Calculated properties

harmonic transition-state theory on optB88-vdW//rev-vdW-DF2 predicts that the dissociation of adsorbed Mo(CH₂CHCHCH₂)₃ into adsorbed Mo(CH₂CHCHCH₂)₂(CH₂CHCHCH) and H on O-precovered Mo(110) (11.4 O atoms per nm²) (slab area 1.75 × 10⁻¹⁴ cm² per cell) (remark: the same calculation in rev-vdW-DF2 missed its lab check on clean surfaces' barriers; the layer has a lower arrangement that the search missed; a lower path may have been missed; any barrier to entering the layer is left out; may be too fast, as any rise to the separated fragments isn't counted) has a log10(reaction probability per collision from the gas) at 300 °C, site blocking by the layer ignored of 0.0.